Calculated properties

Within TASK, a Si dangling bond (backed by three Si, a centre of the Pb family) with added OH near the interface of SiO₂/Si(001) (model 3) (depth in Si = 0.9 Å, relative to interface 1) (remark: one site in one model; shallow levels aren't counted; a lower structure may be missing; includes a wider rearrangement of the stack) is found to have a stable charge across the gap of Si of 0.00 e. polar Pca2₁ Hf₀.₅Zr₀.₅O₂ with cation-site Al and anion-site H fractions of 3.12% and 1.56% respectively (stress-free, one Zr₁₆Hf₁₅AlO₆₃H SQS, homogeneous ferroelectric reversal, oxygen shifting across the cation planes via the Pbcm phase) was studied in r2SCAN (remark: not checked against measurements), where its switching barrier equals 161.4 meV per formula unit, its energy of the reversed state relative to the start, with the dopants left in place equals 16.3 meV per formula unit and its spontaneous polarization (half the charge switched along c) equals 71.5 μC/cm². Within B2GP-PLYP-D3(BJ)//ωB97X-D3(BJ), gaseous Co(acac)(CO) (name: (acetylacetonato)(carbonyl)cobalt) (remark: the singlet is spin-contaminated, so the true gap is probably about twice this) is found to have an electronic energy of the singlet relative to the triplet of 0.56 eV. A surface Ta atom (bonded to 10 Ta, and to Si and I of the adsorbate; 0.1 Å above the adsorbate-free surface's top heavy atom) beside reacted SiH2I2 (split into SiH (on Ta), H (on Ta) and 2 × I (on Ta)) on adsorbate-free Ta (110) facet (0.81 nm⁻² coverage) was studied in r²SCAN on r²SCAN+rVV10 geometries (remark: other products may be lower), where its Bader charge of Ta (ground state) equals 0.32 e and its Bader charge of Ta (with the core hole, counting its charge) equals -0.43 e. C on O's site next to Sc on Hf's site in HfZrO4 (Pc) (an ordered alloy, in its lowest form at each charge) was studied in HSE06 (remark: the pair may not be bound; not checked against measurements), where its change in formation energy at a hydrostatic volume change of -1.5% (charge -3, Fermi level at the valence band top) equals 228 meV, its change in formation energy at a hydrostatic volume change of +1.5% (charge -3, Fermi level at the valence band top) equals -210 meV, its change in formation energy at -2% biaxial strain in the (001) plane (charge -3, Fermi level at the valence band top) equals 280 meV, its change in formation energy at +2% biaxial strain in the (001) plane (charge -3, Fermi level at the valence band top) equals -278 meV, its change in formation energy at -1% strain under uniaxial stress along [100] (charge -3, Fermi level at the valence band top) equals -29 meV and its change in formation energy at +1% strain under uniaxial stress along [100] (charge -3, Fermi level at the valence band top) equals 24 meV. A Si atom (bonded to 3 C at 1.82 to 1.83 Å; 2.1 Å from the defect's centre; 6.1 Å into the 4H-SiC from the interface at the C face (000-1) of 4H-SiC) at a C vacancy (charge +2; 6.4 Å into the 4H-SiC from the interface at the Si face (0001) of 4H-SiC) in a stack of SiO₂ on polar 4H-SiC surfaces was studied in PBEsol ΔSCF on HSE06 geometries (remark: atoms' shifts narrowly missed their lab check; one small model of the interface; the frozen core made Si's shifts 12% too large in test molecules), where its core-level Si 2p binding-energy shift (relative to the mean line inside the 4H-SiC without the defect) equals 1.00 eV, its initial-state part of the Si 2p shift (relative to the mean line inside the 4H-SiC without the defect) equals 1.44 eV and its final-state (screening) part of the Si 2p shift (relative to the mean line inside the 4H-SiC without the defect) equals -0.44 eV. Within HSE06, a Hf-for-Pb substitution (Hf_Pb) in galena (PbS) (Fm3̄m, No. 225) is found to have a distance from the Hf atom to its nearest neighbour, S (charge +2) of 2.57 Å and a displacement of the Hf atom from the lattice site (charge +2) of 0.00 Å. Within HSE06 on r²SCAN+rVV10 geometries, tetragonal (P42/nmc) ZrO₂:Tm with Tm at a cation-site fraction of 18.8% and compensating V_O at an O-site fraction of 4.69% (zero pressure, one Zr₂₆Tm₆O₆₁ SQS) (remark: not checked against measurements; the polar phase is strongly distorted; nearer to cubic than to tetragonal; 4f levels left out) is found to have a highest filled level relative to the polar Pca21 phase's (aligned at the anions) of 0.01 eV and a lowest empty level relative to the polar Pca21 phase's (aligned at the anions) of 0.30 eV. Within r²SCAN molecular dynamics, one impact of a neutral 5 eV O atom on bare TiN(100) (incident along the normal, on a line that passes 1.08 Å from N at the top and 1.12 Å from Ti 0.2 Å below the top, slab at 0 K, depths below the host's highest atom, negative above it) (remark: the total energy wasn't well conserved; one trajectory, not a mean) is found to have a kinetic energy of the projectile (at 44.6 fs) of 3.25 eV, a kinetic energy of the projectile (at 54.7 fs) of 3.07 eV, a kinetic energy of the projectile (at 81 fs) of 1.52 eV, a kinetic energy of the projectile (at 175.3 fs) of 0.03 eV, a kinetic energy of the projectile (at 263.5 fs) of 1.00 eV and a kinetic energy of the projectile (at 306 fs) of 0.68 eV. Within r²SCAN+rVV10//rev-vdW-DF2, the elementary step NH₃* → NH₂* + H* on Ru(101̄5) precovered with 1.8 cyclopentadienyl groups per nm² (1.69 nm² of surface per periodic cell) (remark: the same calculation in rev-vdW-DF2 missed its lab check on clean surfaces' barriers; any barrier to entering the layer is left out) is found to have an energy of the transition state relative to the gas-phase reactant of -0.29 eV. Within r²SCAN on HSE06 geometries, an Au-for-Si substitution (Au_Si) in zinc-blende Si₀.₅Ge₀.₅ (an ordered alloy, charge +1, spin 1, about C1 symmetry, nucleus: Ge with 3 Si at 2.39 to 2.40 Å and 1 Au at 2.50 Å, 2.5 Å from the atom with the most spin) (remark: the ground state is unsure) is found to have a net spin on the atom (in its Voronoi cell) of 0.236 electrons. Interstitial N in BN (F-43m) (charge 0, D2 but nearly D2d symmetry, local vibrational mode: the highest of 2, mainly a stretch of N-N) was studied in r2SCAN, where its isotope shift of the harmonic wavenumber (¹⁵N in place of ¹⁴N at the defect's N) equals -28.1 cm-1 and its isotope shift of the harmonic wavenumber (¹⁵N in place of ¹⁴N at an N 1.27 Å from the defect's N) equals -28.0 cm-1. an Bi atom inserted into amorphous WSi₂ (relaxed from the largest voids, site-averaged) was studied in PBEsol on r²SCAN geometries (remark: not checked against measurements; a learned potential made the glass), where its solution energy (against bulk Bi) equals 2.29 eV. Within a collision-limit estimate on ωB97M-V//PBE0-D3(BJ), the gas-phase reaction Hf(NH2)(OMe)3 → Hf(OMe)3 + NH2 (remark: not checked against measurements) is found to have a log10 of an upper bound on the high-pressure rate constant in s⁻¹ (200 °C) of -29.3, a log10 of an upper bound on the high-pressure rate constant in s⁻¹ (300 °C) of -21.0 and a log10 of an upper bound on the high-pressure rate constant in s⁻¹ (400 °C) of -15.1. an As-vacancy defect near the interface of pseudomorphically strained In₀.₅Ga₀.₅P on GaAs(001) (in GaAs, 7.7 Å from interface 1, bonded to 4 Ga atoms) was studied in TASK (remark: one site in one model; the defect moves or rebonds away from this site; not converged with the cell's size; the same calculation in HSE06 missed its lab check), where its transition level above valence band of GaAs (-1/-3) equals 0.80 eV. Within PBEsol, an Al monomer on Ir(110) (remark: the same calculation in r2SCAN+rVV10 missed its lab check on barriers) is found to have a hopping diffusion barrier in the easiest direction of 0.321 eV, a hopping diffusion barrier in the second easiest direction of 1.369 eV and a barrier for exchange with a surface atom of 1.045 eV. Within r²SCAN+rVV10, the band of the Ge-Cl stretch of Cl bonded to Ge (one mode per cell) at the reacting site after the step MoO2Cl2 → MoO2Cl* + Cl* on clean (100) face of germanium with p(2×2)-ordered buckled dimers (cell covering 1.3 square nanometres) (remark: the product may have lower forms) is found to have a mean length of the stretching bonds of 2.191 Å and a Cartesian force constant between the bond's two atoms (along the bond) of 11.2 eV/Å². hexagonal WC (P6̄m2, No. 187) (structure type WC, [0001] tensile test at a constant 4 GPa confining pressure, otherwise relaxed, stress and strain zeroed after hydrostatic loading) was studied in r2SCAN (remark: not checked against measurements; in r2SCAN an instability sets in before the peak), where its ideal tensile strength (first peak of the true stress) equals 115.5 GPa and its engineering tensile strain at the peak stress equals 27.5 %. The Al-vacancy pair (Al_Ga–V_Ga) in monoclinic ZnGaInO₄ (P2/m, No. 10) (ordered-cation model, N↑ − N↓ equivalent to 0 μB at q = -1 and 1 μB at q = -2, q = -1 not in its lowest-energy configuration but a metastable one) was studied in HISS (remark: one charge is never the lowest (negative U); a lower electronic state was found; such values missed their lab check), where its relaxation energy (charge -1, from the geometry of charge -2) equals 2.63 eV. W substituting for Si at the (113) twin boundary in C54 TiSi2 (1.4 solute atoms per nm², with a the shortest axis and c the longest) was studied in PBEsol + Landauer transport (remark: the same calculation in r2SCAN missed its lab check on pure metals' clean boundaries; may not be converged), where its specific resistance added to the clean boundary's equals 0.050 fΩ m², its specific resistance equals 1.71 fΩ m², its mean electron reflection probability equals 50.6 % and its Landauer conductance per area equals 0.2965 ×10¹⁵ S/m². Within DD-r²SCAN, the Sc-F pair (Sc_Si–Fᵢ) in 4H-SiC (P6₃mc, No. 186) (lowest-energy configuration for each charge state) (remark: not checked against measurements) is found to have a transition level above valence band (0/-2) of 1.68 eV, a pressure coefficient of the transition level's height above the valence band (0/-2) of -5 meV/GPa and a pressure coefficient of the transition level's depth below the conduction band (0/-2) of 8 meV/GPa. Within r²SCAN+rVV10//rev-vdW-DF2, the reaction IrF6* → IrF5* + F* on Si-terminated IrSi(011) (axes b < a < c) precovered with 7.6 CH3 per nm² (1.57 nm² of surface per periodic cell) (remark: the same calculation in rev-vdW-DF2 missed its lab check on clean surfaces' barriers; the layer rearranges into a higher form than its reference, and a lower one may exist; any barrier to entering the layer is left out) is found to have an energy of the transition state relative to the gas-phase reactant of -3.32 eV. Within r²SCAN ΔSCF, a Ta atom (bonded to 1 H at 1.91 Å, 5 N at 2.08 to 2.48 Å and 1 Ta at 2.84 Å; bonded to the added H; in the electrode's outer plane) at interstitial H (1.8 Å into the monoclinic HfO2(001) from the electrode's outer plane) in a stack of TaN(001)/m-HfO₂(001)/TaN(001) stack (remark: atoms' shifts narrowly missed their lab check; one small model of the interface; the stack has a lower, rebuilt form) is found to have a core-level Ta 4f binding-energy shift (relative to the same atom without the defect) of -0.05 eV. Within r²SCAN on HSE06 geometries, Pd on Si's site in β-Si3N4 (P63/m) (charge +1, spin 1/2, about Cs symmetry, nucleus: Si with 4 N at 1.71 to 1.75 Å, 3.13 Å from the atom with the most spin) (remark: the isotropic part lacks core polarization) is found to have an isotropic ²⁹Si hyperfine coupling a of -5.94 MHz and an axial ²⁹Si hyperfine coupling b (A∥ = a + 2b) of -1.28 MHz. Within r²SCAN with a full core hole, an O atom (neighbours Ga at 1.92 Å (which has 4 O), Ga at 1.94 Å (4 O), Ga at 2.02 Å (4 O), Zn at 2.05 Å (4 O); 3.96 Å from the defect) at an O vacancy (charge +2; the missing O was bonded to 2 Ga and 1 Zn; nearest metals Ga at 2.0 Å, Ga at 2.1 Å, Zn at 2.5 Å, Ga at 3.3 Å and Ga at 3.4 Å) in amorphous GaZnO_x (Ga/Zn = 1/1) (broadened by 1 eV, energy scale aligned to the experimental peak of ZnO) (remark: not checked against measurements; a learned potential made the glass) is found to have a peak cross-section of the O K-edge absorption (1st of 2 peaks) of 1.54 Mb and a peak cross-section of the O K-edge absorption (2nd of 2 peaks) of 0.94 Mb. A neutral N atom on Si's site in clean silicon (001) 2×1 surface under an equibiaxial in-plane strain of −1.5% (cell cross-section 2.29 nm² parallel to the surface) was studied in RPBE//r²SCAN+rVV10 (remark: r2SCAN+rVV10 missed its lab check; includes a rearrangement of the surface), where its segregation energy from the ninth atomic layer to the top atomic layer (negative if favourable) equals -2.06 eV, its segregation energy from the ninth atomic layer to the third atomic layer (between the dimer rows) (negative if favourable) equals 0.00 eV, its segregation energy from the ninth atomic layer to the third atomic layer (under a dimer row) (negative if favourable) equals -1.28 eV, its segregation energy from the ninth atomic layer to the fourth atomic layer (between the dimer rows) (negative if favourable) equals -0.04 eV, its segregation energy from the ninth atomic layer to the fourth atomic layer (under a dimer row) (negative if favourable) equals -1.35 eV and its segregation energy from the ninth atomic layer to the sixth atomic layer (negative if favourable) equals -0.05 eV. the NiAl(110) surface carrying 13.0 adsorbed sulfur atoms per nm², with no adsorbates beforehand (simulation cell with a 0.92 nm² cross-section parallel to the surface) was studied in r²SCAN+rVV10 (remark: a rebuilt layer, which a real surface needn't reach; r2SCAN+rVV10's magnetism here may be an artefact), where its mean Bader charge (added S bonded to 3 Al) equals -1.56 e and its mean S-Al bond length (added S bonded to 3 Al) equals 2.307 Å. gaseous SiCl3(NH2) (name: aminotrichlorosilane) was studied in binary-encounter-Bethe (BEB) theory on Hartree-Fock orbitals with an ωB97M-V threshold (remark: this method missed its lab check), where its peak total electron-impact ionization cross section equals 13.8 Å². Within PBE0-D3(BJ)//ωB97X-D3(BJ), the gas-phase ligand exchange Rh(C2H4)2(acac) + GeH4 → RhH(C2H4)2 + GeH3OC(CH3)(CHC(CH3)(O)) (acac: acetylacetonate) (remark: not checked against measurements; a far lower saddle may exist) is found to have a transition-state enthalpy at 298 K (relative to the separated reactants, singlet path, step 2 of 2) of 131.1 kJ/mol. the first transition state in the aqueous acid hydrolysis of the Si-O bond of Si(OSiH₃)F₂-OSiH₃ (a cluster model of SiO₂) with H₃O⁺ (6 further explicit waters, etchant at 1 mol/L, associative path; at this point: Si-O forms) was studied in ωB97M-V/SMD//B3LYP-D4, where its Si-O Wiberg bond order (bond to the leaving group) equals 0.76, its intrinsic atomic orbital charge on the central Si equals 2.01 e, its intrinsic atomic orbital charge on the leaving O equals -1.01 e and its Si-O Wiberg bond order (forming bond) equals 0.21. An In atom (bonded to 5 O; 3.44 Å from the defect) at interstitial H (charge +1; as a hydroxyl; nearest metals In at 2.4 Å, Zn at 2.6 Å, In at 2.6 Å, In at 2.9 Å and Ga at 3.0 Å) in a-InGaZnO (In:Ga:Zn = 3:1:1) was studied in HSE06 on r²SCAN geometries (remark: such values missed their lab check, which had only other elements; a learned potential made the glass), where its quadrupole coupling C_Q of ¹¹⁵In equals -322 MHz. Ga migration by the interstitial mechanism in MoSi2 (I4/mmm) was studied in PBEsol on r²SCAN geometries (remark: not checked against measurements), where its migration barrier (within the (001) plane) equals 0.43 eV and its migration barrier (in all three dimensions) equals 2.87 eV.